Computed values

At the DFT-HSE06 level, zinc on the silicon site near the interface of a-SiO₂ on a-InGaZnO₄ (0.8 Å from interface 2 in a-SiO₂, coordinated by 4 O) (remark: one site in one model; a metastable level; includes a wider rearrangement of the stack; involves a charge at which the stack's own anions bond to each other; not converged with the cell's size; this method missed its lab check; includes rebonding) shows a mass-weighted displacement ΔQ between the charge states (0/-1) of 24.0 amu^½ Å.
According to PBEsol on rescaled r²SCAN geometries, an unsupported Ø 0.43 nm nanowire with [110] axial orientation, made of HfN (space group Fm3̄m, cubic) (modeled as a periodic Hf₂N₂ cell of 4 atoms) (remark: not checked against measurements) has an excess energy over the bulk crystal (0 K) of 1.838 eV/atom and an excess energy per nominal surface area (0 K) of 2.78 J/m².
According to transition-state theory with Eckart tunneling on PW6B95-D3(BJ)//ωB97X-D3(BJ), the gas-phase protolysis Pt(CH3)3Cp + HI → Pt(CH3)3I + CpH (remark: the same calculation in ωB97M-V missed its lab check on rates) has a log10 of the rate constant in cm³ molecule⁻¹ s⁻¹ (100 °C, high-pressure limit) of -24.0, a log10 of the rate constant in cm³ molecule⁻¹ s⁻¹ (200 °C, high-pressure limit) of -21.9, a log10 of the rate constant in cm³ molecule⁻¹ s⁻¹ (300 °C, high-pressure limit) of -20.5 and a log10 of the rate constant in cm³ molecule⁻¹ s⁻¹ (400 °C, high-pressure limit) of -19.6.
According to DFT-r2SCAN, a free-standing 1.75 nm thick (100) film of CoSi (space group P213) (32 atomic layers, both faces Co/Si-terminated and cut 0.87 Å above the next Co/Si layer, with 5.2 O atoms/nm² adsorbed in an ordered layer on the top face, 300 K, current along the less conductive in-plane <100> axis) (remark: not checked against measurements; magnetic here, unlike the bulk, perhaps spuriously; for the clean film: functionals differ widely on its moments) has a ratio to the clean film's ballistic conductance (along the same crystal direction) of 0.878.
According to HSE06 on r²SCAN geometries, an In atom (with a share of the trapped electrons; neighbours O at 2.12, 2.14, 2.30 and 2.37 Å; nearest metal In at 2.87 Å; 1.69 Å from the defect) at an O vacancy with one H 4.0 Å away (charge -1; as H on metal; the missing O was bonded to 2 In and 2 Zn; the metals nearest to the vacant site are In at 1.3 Å, In at 1.7 Å, In at 2.8 Å, Zn at 3.8 Å and Ga at 3.8 Å) in amorphous In-Ga-Zn-O (In:Ga:Zn = 3:1:2) (remark: such values missed their lab check, which had only other elements; a learned potential made the glass; metals trap two of the electrons, and in HSE06 such forms are almost never as stable as charge +1) has a quadrupole coupling C_Q of ¹¹⁵In of 393 MHz and a field-gradient asymmetry η of 0.49.
At the HSE06-D3(BJ)//r²SCAN+rVV10 level, the etch step (*Si)2SiBr2 + Cl(g) → (*Si)SiBr2Cl + *Si• (Cl• breaking the Si-Si back bond; once the site has reacted with 1 Br2) on Si(100)-(2×1):Br with one Br on each dimer atom (1.18 nm² supercell) (remark: not checked against measurements; includes the strain of a crowded layer; one ligand starts as a bridge to another atom; other bonds change too; without the halogen atom's spin-orbit coupling) shows a reaction energy (from the separated reactants to the product) of -2.14 eV.
According to PBE0-D3(BJ)/SMD//B3LYP-D4, the aqueous cleavage of the Si-Ge bond of Si(GeH3)(OH)2-GeH3 (a cluster model of SiGe) by F⁻ (2 further explicit waters, etchant at 1 mol/L, associative path) (remark: this method missed its lab check; the change with temperature is unreliable; ωB97M-V's barriers for Ge and SiGe are far above those from measured etch rates) has a log10 of the Eyring rate per bond in s⁻¹ (80 °C, 1 mol/L of etchant) of 7.5.
According to DFT-r2SCAN, an Ag dopant on a Zn site next to an interstitial Li atom in wurtzite ZnO (charge +1, Cs symmetry, local vibrational mode: the 5th highest of 5, mostly of atoms other than the defect's Li, in a phonon gap) (remark: its lab check passed, but had no case like this) has a harmonic wavenumber of 288 cm-1.
At the r²SCAN on r²SCAN+rVV10 geometries level, a Cl atom (bonded to Si, and to Ti of the surface; Cl-Si 2.35 Å, Cl-surface Ti 2.52 Å; one of 2 alike) of intact adsorbed SiMeCl3 on pristine TiN (100) facet (θ = 0.86 nm⁻²) (remark: at best metastable, as a reacted form is lower) shows a Bader charge of Cl (ground state) of -0.74 e, a Bader charge of Cl (with the core hole, counting its charge) of -0.06 e and an adsorbate's gain of Bader electrons with the core hole (which overstates the charge transfer) of 0.44.
According to transition-state theory on rev-vdW-DF2 with r²SCAN+rVV10's prefactor, a single Sn adatom on bare CoSi2(111), ending in a Si-Co-Si trilayer (remark: the same calculation in r2SCAN+rVV10 missed its lab check on barriers) has a rate per path of hopping in the easiest direction (25 °C) of 190 s⁻¹, a rate per path of hopping in the easiest direction (100 °C) of 19000 s⁻¹, a rate per path of hopping in the easiest direction (250 °C) of 3.9e+06 s⁻¹ and a rate per path of hopping in the easiest direction (400 °C) of 7.3e+07 s⁻¹.
According to DD-r²SCAN, a Ge dopant on a Ga site next to a Ga-site vacancy in wurtzite GaN (net spin moment: 3 μB for charge +1, 2 μB for charge 0) (remark: the spin is unsure; such values missed their lab check) has a vertical emission energy if radiative (electron capture at charge +1) of 1.85 eV, a vertical photoionization energy (electron release from charge 0) of 3.05 eV, a vertical emission energy if radiative (hole capture at charge 0) of 0.65 eV and a vertical photoionization energy (hole release from charge +1) of 1.84 eV.
At the BEEF-vdW on rev-vdW-DF2 geometries level, an ordered monolayer of the carboxylic acid C12H25NO2 (R-COOH → RCOO* + ½ H2, R = 11-aminoundecyl) on adsorbate-free NiAl(110) (remark: not checked against measurements; a small difference, which magnifies errors) shows a reaction energy per added molecule (on going from 3.46 to 4.33 per nm², negative if favourable) of -2.1 eV.
At the DFT-PBEsol level, a rutile TiO₂ supercell (16 formula units) with 1 Zn and 2 Sb substituting for Ti atoms (lowest-energy configuration found, relaxed to zero stress, space group P1, parent rutile axes with a ≤ b) (remark: not checked against measurements; the rutile cell can't hold a distortion that may lower it; functionals disagree on whether it's polar; the cell is polar, so this may be a frozen ferroelectric's response; undoped rutile TiO2 comes out much too soft; includes local shifts around the defects) shows an ionic polarization from formal charges of 9.4 μC/cm².
At the DFT-r2SCAN level, a C-on-Si antisite defect next to a vanadium dopant on a Si site in 4H-SiC (space group P6₃mc, hexagonal) (most stable configuration of each charge state) (remark: not checked against measurements) shows a transition level above valence band (0/-1) of 1.81 eV, a pressure coefficient of the transition level's height above the valence band (0/-1) of 14 meV/GPa and a pressure coefficient of the transition level's depth below the conduction band (0/-1) of -12 meV/GPa.
According to PBEsol ΔSCF on HSE06 geometries, an N atom (bonded to 3 Ga at 1.84 to 1.86 Å; 2.6 Å from the defect's centre; 0.9 Å into the GaN from the interface at the N face (000-1) of GaN) at interstitial H (charge -1; 1.0 Å into the amorphous Si3N4 from the interface at the N face (000-1) of GaN) in a stack of GaN/Si₃N₄ heterostructure formed on the polar surfaces of GaN (remark: atoms' shifts narrowly missed their lab check; one small model of the interface) has a core-level N 1s binding-energy shift (relative to the mean line inside the GaN without the defect) of -1.42 eV, an initial-state part of the N 1s shift (relative to the mean line inside the GaN without the defect) of -1.51 eV and a final-state (screening) part of the N 1s shift (relative to the mean line inside the GaN without the defect) of 0.09 eV.
At the r²SCAN+rVV10 level, the reaction O-H* + Ti(OiPr)4 → O-Ti(OiPr)3* + iPrOH (first ligand exchange) on hydroxylated bixbyite In₂O₃(111) (3.4 bridging OH nm⁻²) (1.78 nm² supercell) (remark: a more strongly bound state lies off this path) shows a zero-point correction to the activation barrier (from the adsorbed state) of 0.01 eV and a zero-point correction to the adsorption energy before reaction of 0.00 eV.